LaPa3N6 (space group No. 11)
functional: r2SCAN
electrons per atom (filled shells, Pa 5f): 1.6
band centre from the valence band top (filled shells, Pa 5f): -1.45 eV
electrons per atom (filled shells, N 2p): 3.8
band centre from the valence band top (filled shells, N 2p): -1.93 eV

Ba2Ir2In (space group No. 15)
functional: r2SCAN
bulk modulus: 61 GPa

ZnMoF6 (space group C2/m)
functional: r2SCAN+U
net magnetic moment: 0.25 μB/atom

LaNi4Au8 (space group No. 139)
functional: r2SCAN
quadrupole coupling size (Ni): 14.4 MHz
highest NQR line (Ni): 8.15 MHz

IBr3Cl2 (space group C2/c)
functional: r2SCAN+rVV10
electrons per atom (filled shells, I 5p): 4.5
band centre from the valence band top (filled shells, I 5p): -2.66 eV
electrons per atom (filled shells, Br 4p): 5.0
band centre from the valence band top (filled shells, Br 4p): -2.06 eV
electrons per atom (filled shells, Cl 3p): 5.2
band centre from the valence band top (filled shells, Cl 3p): -2.09 eV

CoNi15Zn4 (space group No. 123)
functional: r2SCAN
electrons per atom (filled shells, Co 3d): 7.7
band centre from the Fermi level (filled shells, Co 3d): -3.34 eV
electrons per atom (filled shells, Ni 3d): 8.9
band centre from the Fermi level (filled shells, Ni 3d): -2.01 eV
electrons per atom (filled shells, Zn 3d): 10
band centre from the Fermi level (filled shells, Zn 3d): -7.29 eV

La2Mg3Al (space group No. 166)
functional: r2SCAN
absorption of a small sphere in water (400 to 700 nm): 19 μm²/μm³
absorption of a small sphere in water (700 to 1350 nm): 4.2 μm²/μm³

AcAlTeO6 (space group No. 163)
functional: HSE06
calculated band gap: 5.31 eV

PaSc2Co2 (space group No. 71)
functional: r2SCAN
absorption of a small sphere in water (400 to 700 nm): 11 μm²/μm³
absorption of a small sphere in water (700 to 1350 nm): 4.0 μm²/μm³

LaMgInGe2 (space group No. 156)
functional: r2SCAN
mean Bader basin volume (La): 23.7 Å³
mean Bader basin volume (Mg): 7.3 Å³
mean Bader basin volume (In): 26.5 Å³
mean Bader basin volume (Ge): 34.3 Å³

TiSnS4 (space group C2/m)
functional: HSE06 with spin–orbit coupling
electron mass in the lightest direction: 0.26 m_e
electron mass in the heaviest direction: 3.9 m_e
electron density of states mass: 1.2 m_e
effective density of conduction states at 300 K: 3.1e+19 per cm³
hole mass: 0.74 m_e
hole mass in the lightest direction: 0.30 m_e

Ca4RhZn3 (space group Pmm2)
functional: r2SCAN
formation energy: -0.33 eV/atom